DFT results

Ti₈InBi₂ (C2/m) | r2SCAN | electronic DOS at the Fermi energy: 0.51 per eV per atom